DFT results

Si(100)(2×1)-Cl (one Cl atop each dimer atom) with 0.8 F per nm² substituted for Cl, removal of one surface atom as SiF(g), 1.18 nm² cell by HSE06//r²SCAN+rVV10 (remark: not checked against measurements; an upper bound) => E_removal (easiest site found, any ligands from the surface) 6.02 eV